DFT results

HSE06 predicts that a near-interface Ga-O bond in amorphous SiO2/β-Ga2O3(-201) (0.0 Å into the β-Ga2O3 from interface 1, total charge 0, reaction: Ga-O + NH3 → Ga-NH2 + H-O) (remark: one path at one site in one model; an end point may not be fully relaxed; the path dips below its start; not checked against measurements) has an initial-state energy on the reaction path, measured from the bare neutral site and isolated NH3 of 0.44 eV.
HSE06 gives regular Si-O bond near the a-La2O3/a-SiO2 interface (2.7 Å into the amorphous SiO2 from interface 1, total charge 0, reaction: Si-O + NH3 → Si-NH2 + H-O) (remark: one path at one site in one model; not checked against measurements) an initial-state energy on the reaction path, measured from the bare neutral site and isolated NH3 of -0.30 eV, a saddle-point energy relative to the neutral site and NH3 at infinite separation of 2.28 eV and a FS energy referenced to the separated reactants, neutral site and gas-phase NH3 of -0.38 eV.